Formula  Space group  System  Theory  Result
BaSr2F6  I4/mmm  -  PBE0  magnetic moment 0.00 μB per atom
Na2OsCl6  P2_1/c  -  r2SCAN meta-GGA  largest atomic moment 1.19 μB; magnetisation 0.00 T; lead of parallel spins over the best other order 0.0 meV per magnetic atom
LiFeO(AsO4)  P-1  -  r2SCAN+U  magnetic moment 0.00 μB per atom
Ba2MnInO5  Ima2  -  r2SCAN+U  magnetic moment 0.00 μB per atom
K3SeS2  P31m  start: HSE06  G₀W₀@HSE06  least direct gap by G0W0 from HSE06 4.22 eV; excess of the least direct gap over the band gap by G0W0 from HSE06 0.47 eV
BaZnSnAs2  P-3m1  -  r2SCAN meta-GGA  magnetic moment 0.00 μB per atom
PbP2O6  P-31m  -  HSEsol  formation energy -2.00 eV per atom
Rb2SbBrCl4  Cm  -  G0W0 with the Bethe-Salpeter equation (from r2SCAN)  energy of the lowest direct exciton by G0W0 and the Bethe-Salpeter equation 4.23 eV; calculated binding energy of the exciton that the optical gap counts 1.32 eV
Rb2Sn2O3  R-3m  -  r2SCAN+U  calculated least direct gap 1.37 eV
Ga3O4F  P-3  -  r2SCAN+rVV10  density 6.06 g/cm³; cohesive energy 4.93 eV/atom
MnPtF6  R-3  -  r2SCAN+U+rVV10  largest atomic moment 4.19 μB; magnetisation 0.00 T; lead of parallel spins over the best other order -5 meV per magnetic atom
VRe3  Pm-3n  -  r2SCAN meta-GGA  formation energy -0.03 eV per atom